According to PBE0, Cl4Cs2Pb in C2/m, No. 12 has a computed bandgap of 4.95 eV. At the rMGGAC level, LiRhSe2 in P-3m1 (at 16 GPa) shows a computed bandgap of 0.67 eV.